Computed values

r2SCAN predicts that the La-Au-Ga-Al compound LaAu2GaAl (P4/nmm, tetragonal) has an interband ε2 (0.5 eV) of 58, an interband ε2 (0.75 eV) of 37, an interband ε2 (1 eV) of 37, an interband ε2 (1.25 eV) of 27, an interband ε2 (1.5 eV) of 21 and an interband ε2 (2 eV) of 16.
r2SCAN predicts that the Ba-Au-Ga compound BaAuGa (P-6m2, hexagonal) has an interband ε2 (0.5 eV) of 32, an interband ε2 (0.75 eV) of 40, an interband ε2 (1 eV) of 30, an interband ε2 (1.25 eV) of 27, an interband ε2 (1.5 eV) of 23 and an interband ε2 (2 eV) of 11.
r2SCAN gives the Zr-Rh-Ga compound ZrRhGa4 (Cmcm, orthorhombic) an interband ε2 (3 eV) of 22 and an interband ε2 (5 eV) of 10.
r2SCAN predicts that Pd6GeAs2 (P-62m, hexagonal) has an interband ε2 (3 eV) of 13 and an interband ε2 (5 eV) of 6.9.
r2SCAN predicts that Sc3RuRh2Si3 (Amm2) has an interband ε2 (0.5 eV) of 9.2, an interband ε2 (0.75 eV) of 19, an interband ε2 (1 eV) of 22, an interband ε2 (1.25 eV) of 24, an interband ε2 (1.5 eV) of 23 and an interband ε2 (2 eV) of 13.
r2SCAN predicts that MnPd2Pt5 (I4/mmm) has an interband ε2 (0.5 eV) of 133, an interband ε2 (0.75 eV) of 70, an interband ε2 (1 eV) of 53, an interband ε2 (1.25 eV) of 48, an interband ε2 (1.5 eV) of 37 and an interband ε2 (2 eV) of 27.
r2SCAN+rVV10 predicts that WMoTeSe2S (P3m1, trigonal) has an interband ε2 (0.5 eV) of 0.00, an interband ε2 (0.75 eV) of 0.01, an interband ε2 (1 eV) of 0.12, an interband ε2 (1.25 eV) of 1.8, an interband ε2 (1.5 eV) of 4.2 and an interband ε2 (2 eV) of 7.8.
r2SCAN predicts that the V-Mn compound V8Mn (I4/mmm, tetragonal) has an interband ε2 (0.5 eV) of 67, an interband ε2 (0.75 eV) of 33, an interband ε2 (1 eV) of 21, an interband ε2 (1.25 eV) of 22, an interband ε2 (1.5 eV) of 26 and an interband ε2 (2 eV) of 26.
r2SCAN gives Ba3Ta2N5F2 (I4/mmm, tetragonal) an interband ε2 (3 eV) of 2.6 and an interband ε2 (5 eV) of 4.5.
r2SCAN gives the Hf-Cu-Ga compound HfCuGa2 (P4/mmm, tetragonal) an interband ε2 (3 eV) of 17 and an interband ε2 (5 eV) of 11.
r2SCAN predicts that LaMgSn2 (P4/mmm) has an interband ε2 (3 eV) of 10 and an interband ε2 (5 eV) of 7.0.
r2SCAN predicts that Y3Ni6Si2 (yttrium nickel silicide) (Im-3m, cubic) has an interband ε2 (0.5 eV) of 92, an interband ε2 (0.75 eV) of 58, an interband ε2 (1 eV) of 25, an interband ε2 (1.25 eV) of 21, an interband ε2 (1.5 eV) of 40 and an interband ε2 (2 eV) of 25.
r2SCAN gives the Ta-Cr-Mn compound TaCrMn4 (F-43m, cubic) an interband ε2 (3 eV) of 20 and an interband ε2 (5 eV) of 10.
r2SCAN gives Co2PtSe4 (cobalt platinum selenide) (Fd-3m, cubic) an interband ε2 (3 eV) of 11 and an interband ε2 (5 eV) of 3.1.
r2SCAN gives Ti6C5F (C2/m, monoclinic) an interband ε2 (3 eV) of 14 and an interband ε2 (5 eV) of 10.
r2SCAN predicts that the Ca-Zn-Sn compound Ca2Zn6Sn3 (P-62m, hexagonal) has an interband ε2 (3 eV) of 22 and an interband ε2 (5 eV) of 5.6.